First-principles data

r²SCAN with semicore states gives a Ga atom (bonded to 5 O at 1.84 to 2.03 Å) in amorphous In-Ga-Zn-O (In:Ga:Zn = 1:4:1) (quenched sample no. 1, free of defects) (remark: such values missed their lab check; a learned potential made the glass) a quadrupole coupling C_Q of ⁷¹Ga of -22.6 MHz.

TASK gives an O vacancy near the interfaces of HfO2 over SiO2 on Si(001) (within the amorphous HfO2 layer, at a distance of 1.1 Å from its first boundary with SiO2 (interface 2), site with 3 nearest-neighbor Hf) (remark: one site in one model; a metastable level in HSE06; the same calculation in HSE06 missed its lab check) a transition level above valence band of Si (+1/0) of 0.77 eV.

optB88-vdW//rev-vdW-DF2 predicts that the reaction W((CH3)3CN)2(CH3NCH2)(N(CH3)2)* → W((CH3)3CN)2(N(CH3)2)* + CH3NCH2* on W(110) (remark: the same calculation in rev-vdW-DF2 missed its lab check; the barrier may be too low, as DFT didn't follow the whole path; an earlier saddle may be higher) has an activation barrier from the adsorbed reactant of 0.37 eV.

PBEsol ΔSCF on r²SCAN+rVV10 geometries gives an O atom (bonded to C and Si, and to Rh of the surface) of intact adsorbed SiMe3(OMe) on bare Rh(111) surface (adsorbed at an areal density of 1.01/nm²) (remark: its lab check passed, but had no case like this) a core-level O 1s binding energy (from the Fermi level, calibrated to one measured line) of 532.22 eV.